{"compound": "amorphous Ni50B35W15", "method": "r2SCAN meta-GGA", "remark": "a learned potential made the glass; this method failed its lab check", "κ_tot at 600 K [W/m-K]": 9.29}
{"compound": "amorphous W53Y47", "method": "r2SCAN meta-GGA", "remark": "a learned potential made the glass; the alloy has partly unmixed; this method failed its lab check", "κ_tot at 600 K [W/m-K]": 7.97}
{"compound": "amorphous W64N36", "method": "r2SCAN meta-GGA", "remark": "a learned potential made the glass; this method failed its lab check", "κ_tot at 100 K [W/m-K]": 1.44, "κ_tot at 150 K [W/m-K]": 2.03, "κ_tot at 200 K [W/m-K]": 2.59, "κ_tot at 250 K [W/m-K]": 3.15, "κ_tot at 400 K [W/m-K]": 4.84, "κ_tot at 500 K [W/m-K]": 6.00}
{"compound": "amorphous Zr54W28Al18", "method": "r2SCAN meta-GGA", "remark": "a learned potential made the glass; this method failed its lab check", "κ_tot at 600 K [W/m-K]": 9.75}
{"compound": "amorphous Mg70Ag15Cu15", "method": "r2SCAN meta-GGA", "remark": "a learned potential made the glass; this method failed its lab check", "κ_tot at 100 K [W/m-K]": 3.99, "κ_tot at 150 K [W/m-K]": 5.50, "κ_tot at 200 K [W/m-K]": 6.82, "κ_tot at 250 K [W/m-K]": 8.14, "κ_tot at 400 K [W/m-K]": 12.8, "κ_tot at 500 K [W/m-K]": 16.7}
{"compound": "amorphous Ni36Ir28Al20P16", "method": "r2SCAN meta-GGA", "remark": "a learned potential made the glass; this method failed its lab check", "κ_tot at 100 K [W/m-K]": 1.69, "κ_tot at 150 K [W/m-K]": 2.40, "κ_tot at 200 K [W/m-K]": 3.08, "κ_tot at 250 K [W/m-K]": 3.76, "κ_tot at 400 K [W/m-K]": 5.77, "κ_tot at 500 K [W/m-K]": 7.12}
{"compound": "amorphous Ti45B32Ta23", "method": "r2SCAN meta-GGA", "remark": "a learned potential made the glass; this method failed its lab check", "κ_tot at 100 K [W/m-K]": 1.62, "κ_tot at 150 K [W/m-K]": 2.33, "κ_tot at 200 K [W/m-K]": 3.00, "κ_tot at 250 K [W/m-K]": 3.67, "κ_tot at 400 K [W/m-K]": 5.65, "κ_tot at 500 K [W/m-K]": 6.99}
{"compound": "amorphous Si56W44", "method": "r2SCAN meta-GGA", "remark": "a learned potential made the glass; this method failed its lab check", "κ_tot at 600 K [W/m-K]": 6.33}
{"compound": "amorphous Cu56B22P22", "method": "r2SCAN meta-GGA", "remark": "a learned potential made the glass; this method failed its lab check", "κ_tot at 100 K [W/m-K]": 1.18, "κ_tot at 150 K [W/m-K]": 1.66, "κ_tot at 200 K [W/m-K]": 2.11, "κ_tot at 250 K [W/m-K]": 2.56, "κ_tot at 400 K [W/m-K]": 3.85, "κ_tot at 500 K [W/m-K]": 4.67}
{"compound": "amorphous Mo44B40Ti10W6", "method": "r2SCAN meta-GGA", "remark": "a learned potential made the glass; this method failed its lab check", "κ_tot at 100 K [W/m-K]": 1.93, "κ_tot at 150 K [W/m-K]": 2.75, "κ_tot at 200 K [W/m-K]": 3.51, "κ_tot at 250 K [W/m-K]": 4.26, "κ_tot at 400 K [W/m-K]": 6.53, "κ_tot at 500 K [W/m-K]": 8.09}
{"compound": "amorphous Nb78Ge22", "method": "r2SCAN meta-GGA", "remark": "a learned potential made the glass; this method failed its lab check", "κ_tot at 600 K [W/m-K]": 10.5}
{"compound": "amorphous Si40Ti60", "method": "r2SCAN meta-GGA", "remark": "a learned potential made the glass; this method failed its lab check", "κ_tot at 600 K [W/m-K]": 7.88}
{"compound": "amorphous Al90La10", "method": "r2SCAN meta-GGA", "remark": "a learned potential made the glass; this method failed its lab check", "κ_tot at 600 K [W/m-K]": 25.6}
{"compound": "amorphous Mo60Y24Ti16", "method": "r2SCAN meta-GGA", "remark": "a learned potential made the glass; this method failed its lab check", "κ_tot at 100 K [W/m-K]": 2.10, "κ_tot at 150 K [W/m-K]": 2.97, "κ_tot at 200 K [W/m-K]": 3.81, "κ_tot at 250 K [W/m-K]": 4.65, "κ_tot at 400 K [W/m-K]": 7.16, "κ_tot at 500 K [W/m-K]": 8.86}
{"compound": "amorphous Zr71Au19Cu10", "method": "r2SCAN meta-GGA", "remark": "a learned potential made the glass; this method failed its lab check", "κ_tot at 100 K [W/m-K]": 1.82, "κ_tot at 150 K [W/m-K]": 2.58, "κ_tot at 200 K [W/m-K]": 3.32, "κ_tot at 250 K [W/m-K]": 4.05, "κ_tot at 400 K [W/m-K]": 6.26, "κ_tot at 500 K [W/m-K]": 7.76}
{"compound": "amorphous W76P24", "method": "r2SCAN meta-GGA", "remark": "a learned potential made the glass; this method failed its lab check", "κ_tot at 100 K [W/m-K]": 1.81, "κ_tot at 150 K [W/m-K]": 2.56, "κ_tot at 200 K [W/m-K]": 3.28, "κ_tot at 250 K [W/m-K]": 3.99, "κ_tot at 400 K [W/m-K]": 6.17, "κ_tot at 500 K [W/m-K]": 7.67}
{"compound": "amorphous N25Ta75", "method": "r2SCAN meta-GGA", "remark": "a learned potential made the glass; some cells are partly ordered; this method failed its lab check", "κ_tot at 100 K [W/m-K]": 1.63, "κ_tot at 150 K [W/m-K]": 2.29, "κ_tot at 200 K [W/m-K]": 2.92, "κ_tot at 250 K [W/m-K]": 3.55, "κ_tot at 400 K [W/m-K]": 5.42, "κ_tot at 500 K [W/m-K]": 6.68}
{"compound": "amorphous Mo51Si49", "method": "r2SCAN meta-GGA", "remark": "a learned potential made the glass; this method failed its lab check", "κ_tot at 100 K [W/m-K]": 1.66, "κ_tot at 150 K [W/m-K]": 2.35, "κ_tot at 200 K [W/m-K]": 3.00, "κ_tot at 250 K [W/m-K]": 3.62, "κ_tot at 400 K [W/m-K]": 5.45, "κ_tot at 500 K [W/m-K]": 6.68}
{"compound": "amorphous Zr66Ta34", "method": "r2SCAN meta-GGA", "remark": "a learned potential made the glass; some cells are partly ordered; this method failed its lab check", "κ_tot at 100 K [W/m-K]": 2.21, "κ_tot at 150 K [W/m-K]": 3.15, "κ_tot at 200 K [W/m-K]": 4.06, "κ_tot at 250 K [W/m-K]": 4.97, "κ_tot at 400 K [W/m-K]": 7.68, "κ_tot at 500 K [W/m-K]": 9.50}
{"compound": "amorphous Ni70Pd30", "method": "r2SCAN meta-GGA", "remark": "a learned potential made the glass; some cells are partly ordered; this method failed its lab check", "κ_tot at 600 K [W/m-K]": 24.0}
{"compound": "amorphous W64Y36", "method": "r2SCAN meta-GGA", "remark": "a learned potential made the glass; the alloy has partly unmixed; this method failed its lab check", "κ_tot at 100 K [W/m-K]": 1.68, "κ_tot at 150 K [W/m-K]": 2.39, "κ_tot at 200 K [W/m-K]": 3.08, "κ_tot at 250 K [W/m-K]": 3.77, "κ_tot at 400 K [W/m-K]": 5.84, "κ_tot at 500 K [W/m-K]": 7.24}
{"compound": "amorphous Ni61Si23Mg16", "method": "r2SCAN meta-GGA", "remark": "a learned potential made the glass; this method failed its lab check", "κ_tot at 100 K [W/m-K]": 2.52, "κ_tot at 150 K [W/m-K]": 3.62, "κ_tot at 200 K [W/m-K]": 4.65, "κ_tot at 250 K [W/m-K]": 5.65, "κ_tot at 400 K [W/m-K]": 8.50, "κ_tot at 500 K [W/m-K]": 10.3}
{"compound": "amorphous Ti58Mo24Si12W6", "method": "r2SCAN meta-GGA", "remark": "a learned potential made the glass; this method failed its lab check", "κ_tot at 100 K [W/m-K]": 1.97, "κ_tot at 150 K [W/m-K]": 2.81, "κ_tot at 200 K [W/m-K]": 3.59, "κ_tot at 250 K [W/m-K]": 4.36, "κ_tot at 400 K [W/m-K]": 6.65, "κ_tot at 500 K [W/m-K]": 8.22}
{"compound": "amorphous Ni50B38W12", "method": "r2SCAN meta-GGA", "remark": "a learned potential made the glass; this method failed its lab check", "κ_tot at 600 K [W/m-K]": 9.21}